With r2SCAN+rVV10, we obtain for Cu2NiWS5 (P-3m1) a ΔEf of -0.44 eV atom⁻¹.
With DFT (r2SCAN), we obtain for W4Zn3 (Fmmm) a ΔEf of 0.10 eV atom⁻¹.